Relaxed structures from a DFT study of dicobalt hexacarbonyl tert-butylacetylene adsorbed on a free monolayer of MoS2

They can include metastable forms and reference structures, such as a clean host or a free molecule. Learned potentials proposed many of the starting structures, and made any amorphous part.

A slab (C12Co2H10Mo16O6S32), relaxed in r2SCAN+rVV10 with the first atom held:
78
Lattice="12.6927 0 0 -6.3464 10.9922 0 0 0 27" pbc="T T F"
S 1.587 0.916 5
S 4.765 0.915 4.997
S 7.938 0.915 5.003
S 11.11 0.917 5.006
S 0.003 3.661 5.003
S 3.176 3.662 5
S 6.35 3.662 5.001
S 9.522 3.661 5.004
S -1.585 6.408 4.994
S 1.59 6.41 4.997
S 4.763 6.41 4.997
S 7.937 6.408 4.995
S -3.17 9.161 4.995
S 0.005 9.162 4.995
S 3.178 9.16 5.001
S 6.349 9.163 4.997
Mo -3.17 7.327 6.548
Mo -0.001 7.329 6.547
Mo 6.354 7.329 6.548
Mo 0.005 1.831 6.561
Mo 3.177 1.827 6.552
Mo 6.349 1.83 6.556
Mo 9.523 1.831 6.561
Mo -1.584 4.58 6.556
Mo 1.589 4.579 6.556
Mo 4.763 4.577 6.555
Mo 7.936 4.579 6.557
Mo 3.177 7.328 6.554
Mo -4.756 10.076 6.553
Mo -1.583 10.075 6.551
Mo 1.589 10.075 6.556
Mo 4.765 10.075 6.558
S 1.594 0.912 8.113
S 4.763 0.911 8.108
S 7.934 0.913 8.114
S 11.111 0.914 8.117
S 0.003 3.667 8.116
S 3.176 3.653 8.108
S 6.348 3.661 8.114
S 9.522 3.666 8.115
S -1.587 6.414 8.105
S 1.578 6.418 8.102
S 4.774 6.415 8.101
S 7.939 6.415 8.107
S -3.169 9.158 8.107
S 0 9.157 8.109
S 3.177 9.159 8.111
S 6.354 9.158 8.11
H 3.16 5.576 9.997
H 4.688 8.092 10.737
H 2.118 8.395 10.98
C 3.163 5.54 11.071
O 6.889 5.332 11.316
O 4.257 1.858 11.39
O 1.017 2.35 11.388
O -0.435 6.444 11.373
C 5.857 5.07 11.736
C 4.268 2.933 11.776
C 1.346 3.369 11.787
C 0.472 5.879 11.78
C 4.767 8.246 11.816
C 2.297 8.56 12.045
H 4.899 9.315 12
C 3.289 6.312 12.159
H 5.658 7.729 12.175
H 2.486 9.625 12.198
Co 4.282 4.621 12.351
Co 1.851 4.978 12.371
C 3.505 7.747 12.537
H 1.394 8.293 12.595
C 3.665 7.922 14.045
C 4.583 4.564 14.109
C 1.57 5.009 14.133
H 3.792 8.978 14.288
H 4.541 7.382 14.41
H 2.787 7.554 14.578
O 4.769 4.536 15.235
O 1.399 5.041 15.262

A slab (C12Co2H10Mo16O6S32), relaxed in r2SCAN+rVV10 with the first atom held:
78
Lattice="12.6927 0 0 -6.3464 10.9922 0 0 0 27" pbc="T T F"
S 1.587 0.916 5
S 4.762 0.916 5.006
S 7.933 0.915 5.01
S 11.104 0.916 5.006
S -0.001 3.666 4.999
S 3.174 3.666 5
S 6.348 3.662 5.001
S 9.517 3.662 5
S -1.586 6.417 5.001
S 1.587 6.416 5.005
S 4.759 6.417 5.001
S 7.933 6.414 5.001
S -3.17 9.162 5.003
S 0.002 9.162 5.01
S 3.171 9.162 5.01
S 6.343 9.162 5.003
Mo -0.001 1.833 6.556
Mo 3.175 1.833 6.556
Mo 6.347 1.834 6.563
Mo 9.519 1.834 6.563
Mo -1.591 4.584 6.552
Mo 1.586 4.583 6.556
Mo 4.764 4.583 6.552
Mo 7.933 4.582 6.556
Mo -3.173 7.33 6.557
Mo 0 7.329 6.562
Mo 3.173 7.329 6.562
Mo 6.346 7.33 6.557
Mo -4.76 10.074 6.555
Mo -1.586 10.077 6.563
Mo 1.587 10.077 6.567
Mo 4.76 10.077 6.563
S 1.586 0.91 8.106
S 4.758 0.918 8.118
S 7.933 0.92 8.122
S 11.108 0.918 8.118
S -0.01 3.672 8.105
S 3.182 3.671 8.105
S 6.348 3.67 8.113
S 9.518 3.67 8.113
S -1.59 6.412 8.113
S 1.587 6.41 8.117
S 4.763 6.412 8.113
S 7.933 6.413 8.112
S -3.175 9.16 8.115
S -0.002 9.159 8.121
S 3.175 9.159 8.121
S 6.348 9.16 8.116
H 1.578 2.765 10.04
H 2.847 0.142 11.006
H 0.258 0.155 11.028
C 1.578 2.865 11.112
O 5.264 2.533 11.339
O 10.585 2.557 11.333
O -0.046 6.382 11.303
O 3.224 6.369 11.302
C 0.112 5.332 11.726
C 3.06 5.32 11.727
C -1.136 2.987 11.758
C 4.294 2.968 11.761
C 0.311 0.035 12.113
C 2.811 0.021 12.091
C 1.575 2.14 12.239
H -3.566 9.945 12.316
H 6.679 9.959 12.338
Co 0.352 3.683 12.361
Co 2.809 3.673 12.363
H 3.728 0.43 12.517
H 12.099 0.455 12.554
C 1.57 0.708 12.683
C 0.049 3.765 14.118
C 3.111 3.754 14.12
C 1.581 0.579 14.204
H -4.771 10.518 14.49
H 2.473 1.041 14.63
H 0.704 1.055 14.645
O -0.137 3.808 15.244
O 3.298 3.797 15.245
